With DFT-r2SCAN, we obtain for Sc8Co2Al (C2/m) a Sc 3d partial density of states at the Fermi level per eV per Sc atom of 0.84, a Co 3d partial density of states at the Fermi level per eV per Co atom of 0.39 and an Al 3p partial density of states at the Fermi level per eV per Al atom of 0.27.

With DFT-r2SCAN, we obtain for NiPt (Cmm2) a Ni 3d partial density of states at the Fermi level per eV per Ni atom of 1.06 and a Pt 5d partial density of states at the Fermi level per eV per Pt atom of 0.70.

With DFT-r2SCAN, we obtain for Cu3Al (Pnma) a Cu 3d partial density of states at the Fermi level per eV per Cu atom of 0.099 and an Al 3p partial density of states at the Fermi level per eV per Al atom of 0.40.

Calculations on Y2Pd3Ag4 (C2/m) with DFT-r2SCAN yield an Y 4d partial density of states at the Fermi level per eV per Y atom of 0.73, a Pd 4d partial density of states at the Fermi level per eV per Pd atom of 0.16 and an Ag 4d partial density of states at the Fermi level per eV per Ag atom of 0.043.

With DFT-r2SCAN, we obtain for Mg6PdGa2 (P-62m) a Pd 4d partial density of states at the Fermi level per eV per Pd atom of 0.11, a Ga 4s partial density of states at the Fermi level per eV per Ga atom of 0.045 and a Ga 4p partial density of states at the Fermi level per eV per Ga atom of 0.72.

Calculations on Ba2Ag3Sn5 (P-4m2) with DFT-r2SCAN yield a Ba 5d partial density of states at the Fermi level per eV per Ba atom of 0.36, an Ag 4d partial density of states at the Fermi level per eV per Ag atom of 0.033, a Sn 5s partial density of states at the Fermi level per eV per Sn atom of 0.059 and a Sn 5p partial density of states at the Fermi level per eV per Sn atom of 0.32.

With DFT-r2SCAN, we obtain for Nb6Mo5Pt (Immm) a Nb 4d partial density of states at the Fermi level per eV per Nb atom of 0.32, a Mo 4d partial density of states at the Fermi level per eV per Mo atom of 0.50 and a Pt 5d partial density of states at the Fermi level per eV per Pt atom of 0.27.

With DFT-r2SCAN, we obtain for Sc2Mg2Ag2AuZn (P-4m2) a Sc 3d partial density of states at the Fermi level per eV per Sc atom of 1.29, an Ag 4d partial density of states at the Fermi level per eV per Ag atom of 0.060, an Au 5d partial density of states at the Fermi level per eV per Au atom of 0.077 and a Zn 3d partial density of states at the Fermi level per eV per Zn atom of 0.011.

Calculations on BaAu6Sb2 (P4/mmm) with DFT-r2SCAN yield a Ba 5d partial density of states at the Fermi level per eV per Ba atom of 0.25, an Au 5d partial density of states at the Fermi level per eV per Au atom of 0.069, a Sb 5s partial density of states at the Fermi level per eV per Sb atom of 0.026 and a Sb 5p partial density of states at the Fermi level per eV per Sb atom of 0.34.

Calculations on AuAsO3 (C2/m) with DFT-r2SCAN yield an Au 5d partial density of states at the Fermi level per eV per Au atom of 0.076, an As 4s partial density of states at the Fermi level per eV per As atom of 0.008, an As 4p partial density of states at the Fermi level per eV per As atom of 0.001 and an O 2p partial density of states at the Fermi level per eV per O atom of 0.012.

With DFT-r2SCAN, we obtain for Ca3Ni3In (Cmcm) a Ca 3d partial density of states at the Fermi level per eV per Ca atom of 0.27, a Ni 3d partial density of states at the Fermi level per eV per Ni atom of 0.47, an In 5s partial density of states at the Fermi level per eV per In atom of 0.054 and an In 5p partial density of states at the Fermi level per eV per In atom of 0.58.

Calculations on NiRhSi (Pnma) with DFT-r2SCAN yield a Ni 3d partial density of states at the Fermi level per eV per Ni atom of 0.69, a Rh 4d partial density of states at the Fermi level per eV per Rh atom of 0.80 and a Si 3p partial density of states at the Fermi level per eV per Si atom of 0.28.

With DFT-r2SCAN, we obtain for TaMn4Ru (F-43m) a Ta 5d partial density of states at the Fermi level per eV per Ta atom of 0.50, a Mn 3d partial density of states at the Fermi level per eV per Mn atom of 0.58 and a Ru 4d partial density of states at the Fermi level per eV per Ru atom of 0.57.

Calculations on NbWMo2 (P4/mmm) with DFT-r2SCAN yield a Nb 4d partial density of states at the Fermi level per eV per Nb atom of 0.25, a W 5d partial density of states at the Fermi level per eV per W atom of 0.26 and a Mo 4d partial density of states at the Fermi level per eV per Mo atom of 0.43.

With DFT-r2SCAN, we obtain for CaYRhPd (P4mm) a Ca 3d partial density of states at the Fermi level per eV per Ca atom of 0.15, an Y 4d partial density of states at the Fermi level per eV per Y atom of 0.34, a Rh 4d partial density of states at the Fermi level per eV per Rh atom of 0.31 and a Pd 4d partial density of states at the Fermi level per eV per Pd atom of 0.13.

With DFT-r2SCAN, we obtain for FeCo2 (P-3m1) a Fe 3d partial density of states at the Fermi level per eV per Fe atom of 0.58 and a Co 3d partial density of states at the Fermi level per eV per Co atom of 0.78.

With DFT-r2SCAN, we obtain for ThAl (Cmcm) a Th 6d partial density of states at the Fermi level per eV per Th atom of 0.79, a Th 5f partial density of states at the Fermi level per eV per Th atom of 0.15 and an Al 3p partial density of states at the Fermi level per eV per Al atom of 0.20.

With DFT-r2SCAN, we obtain for V2FeRu (P4/mmm) a V 3d partial density of states at the Fermi level per eV per V atom of 1.34, a Fe 3d partial density of states at the Fermi level per eV per Fe atom of 0.55 and a Ru 4d partial density of states at the Fermi level per eV per Ru atom of 0.43.

Calculations on 3R-Ta2CS2 (R-3m) with r²SCAN+rVV10 yield a Ta 5d partial density of states at the Fermi level per eV per Ta atom of 0.37, a C 2p partial density of states at the Fermi level per eV per C atom of 0.12 and a S 3p partial density of states at the Fermi level per eV per S atom of 0.23.

With DFT-r2SCAN, we obtain for Ca2MgRh2 (P4/mbm) a Ca 3d partial density of states at the Fermi level per eV per Ca atom of 0.14 and a Rh 4d partial density of states at the Fermi level per eV per Rh atom of 0.30.

With DFT-r2SCAN, we obtain for PdZn2Al (P63/mmc) a Pd 4d partial density of states at the Fermi level per eV per Pd atom of 0.090, a Zn 3d partial density of states at the Fermi level per eV per Zn atom of 0.008 and an Al 3p partial density of states at the Fermi level per eV per Al atom of 0.41.

With DFT-r2SCAN, we obtain for Mg4RhGa (I4/mcm) a Rh 4d partial density of states at the Fermi level per eV per Rh atom of 0.39, a Ga 4s partial density of states at the Fermi level per eV per Ga atom of 0.039 and a Ga 4p partial density of states at the Fermi level per eV per Ga atom of 0.53.

With DFT-r2SCAN, we obtain for Ca3Pd9GeB2 (P-3m1) a Ca 3d partial density of states at the Fermi level per eV per Ca atom of 0.17, a Pd 4d partial density of states at the Fermi level per eV per Pd atom of 0.19, a Ge 4s partial density of states at the Fermi level per eV per Ge atom of 0.023, a Ge 4p partial density of states at the Fermi level per eV per Ge atom of 0.80 and a B 2p partial density of states at the Fermi level per eV per B atom of 0.39.

Calculations on Li3Ni(PO4)2 (C2/m) with r²SCAN+U yield a Ni 3d partial density of states at the Fermi level per eV per Ni atom of 0.39, a P 3p partial density of states at the Fermi level per eV per P atom of 0.006 and an O 2p partial density of states at the Fermi level per eV per O atom of 0.28.